At the r²SCAN level, GaZnSrSi5As2 (space group P-3m1) shows a bulk modulus of 76 GPa.
According to AMSET without the carriers' screening of phonons (r2SCAN's bands fitted to HSE06's, with spin-orbit coupling), Cs2NaPd3IrTe6 (space group R-3m) (temperature: 300, bands: hse06, carriers: holes, doping: 19) has a mobility of holes at 300 K by AMSET of 22 cm²/(V s), a mobility of holes at 300 K by AMSET along the second-best axis of 25 cm²/(V s), a share of polar phonons in the pure crystal's scattering of holes at 300 K of 87 %, a rate at which polar phonons scatter holes in the pure crystal at 300 K of 70.7 per ps, a mobility with 10¹⁹ holes per cm³ at 300 K by AMSET of 16 cm²/(V s) and a conductivity with 10¹⁹ holes per cm³ at 300 K by AMSET of 26 S/cm.
At the r²SCAN level, Cs7Pb7O9(BO3) (space group R3) shows an energy of formation of -1.49 eV/atom.
According to r2SCAN+rVV10, MgAs2Te2Se2 (space group R-3m) has a volume of 25.2 Å³/atom.
At the r²SCAN level, a (5 1 1)-oriented CaTe2 surface (space group Pa-3) (remark: may be polar) shows a surface energy of 0.44 J/m2.
According to HSE, AlTlGeO4 (space group Pna2_1) has a net moment of 0.00 μB/atom.
At the r2SCAN+U with the gap of HSE06, with independent particles level, ziesite (V2Cu2O7) shows a film's extinction coefficient k at 193 nm of 1.11 and a film's refractive index n at 193 nm of 2.29.
According to r2SCAN+rVV10, a (1 1 2)-oriented GeAs2Te4 surface (space group Cm) has a surface energy of 0.37 J/m2.
At the r2SCAN+rVV10 level, AuZnCuI4 (space group I-4) shows a net moment of 0.00 μB/atom.
According to r2SCAN+rVV10, AlGaN2 (space group P3m1) has a shear modulus of 122 GPa and a Young's modulus of 306 GPa.
At the r²SCAN level, ReWB8 (space group P-6m2) shows a reflectance at 58.4 nm by TDDFT of 47.1 %, a reflectance at 30.4 nm by TDDFT of 0.86 %, a depth of absorption at 58.4 nm by TDDFT of 6.1 nm and a depth of absorption at 30.4 nm by TDDFT of 37.2 nm.
According to r²SCAN, NbTi2B6 (space group C2/m) has a resistivity at 300 K of a square wire 8 nm wide in r2SCAN, with any correction for spin-orbit coupling of 18.5 μΩ cm, a Drude lifetime of the electrons at 300 K in r2SCAN, with any correction for spin-orbit coupling of 23.7 fs, a phonon-limited resistivity at 77 K by Ziman's formula of 0.24 μΩ cm, a plasma energy in r2SCAN, with any correction for spin-orbit coupling of 5.76 eV, a rise of the phonon-limited resistivity with temperature at 300 K in r2SCAN, with any correction for spin-orbit coupling of 0.519 % per K and a ratio of the highest to the lowest resistivity by direction in r2SCAN, with any correction for spin-orbit coupling of 1.19.